Computed values

N-site O at the (101̄1) twin boundary in TaN (WC structure type), substituting for N 3.4 Å from the boundary plane, one solute atom per 0.90 nm²
functional: DFT (r2SCAN)
remark: not checked against measurements
energy of the segregated solute minus that of the solute on a substitutional site in bulk TaN: -0.26 eV